Calculated properties

[HSE] BiSnAu₃In₄ (P3m1), Cd-for-In substitution (Cd_In) (site 2 of 4), 1 out of 16: substitution energy = 0.02 eV
[PBEsol0] ordered Sn₀.₄Ge₀.₆S₀.₂Te₀.₈ (Cm): onset of strong absorption (10 per μm) = 1.820 eV, reflectance at 589 nm = 53.76 %, refractive index at 589 nm = 6.078, extinction coefficient at 589 nm = 1.573, refractive index at 193 nm = 1.206, extinction coefficient at 193 nm = 2.081
[HSE] TiTl₂LiCl₆, (101̄0)-oriented film, slab thickness of about 12 Å, indexed in the ordered cell, Cl atoms nearest the surface replaced with I: largest spin moment on one atom = 0.847 μB
[HSE] TiCoGe2 (P4/nmm), (100) surface, 7.4 Å film: work function = 4.33 eV
[r2SCAN+D3(BJ)] Na2TlPO4 (I-42m): energy of formation = -2.14 eV per atom
[HSE] CoCaLiH₆ (110) surface (F4̄3m), 7.1 Å thin film: ionization potential = 6.70 eV
[r²SCAN] Ir3RhP8 (P1): onset of strong absorption (10 per μm) = 1.784 eV, reflectance at 589 nm = 43.08 %, refractive index at 589 nm = 4.682, extinction coefficient at 589 nm = 0.784, refractive index at 193 nm = 2.068, extinction coefficient at 193 nm = 2.522
[r2SCAN+SOC] W3Cr2N5 (P-6m2), Nb substituting for W (site 2 of 2), 1 in 12: density of states within about 0.4 eV of the Fermi level = 0.681 states/eV per atom
[vdW-DF3-opt1] Cd₄NaAs₃ (R3̄m), Hg-for-Cd substitution (Hg_Cd) (3-fold site), 1 out of 16 (remark: doubtful: it includes the strain energy of another functional's geometry): substitution energy = 0.31 eV
[SCAN+rVV10] KCdCO3F (P-6c2), Rb substituting for K, 1 in 6 (remark: doubtful: it includes the strain energy of another functional's geometry): substitution energy = 0.03 eV
[HSE06+D3(BJ)] PdSe6Br2 (P-1): calculated widest gap near the Fermi level = 1.644 eV, calculated gap between filled and empty levels = 1.644 eV
[GGA-PBEsol] NaLiBe2As2 (P-3m1), neutral Be interstitial, 54-atom cell, from the pure elements: defect formation energy = 2.57 eV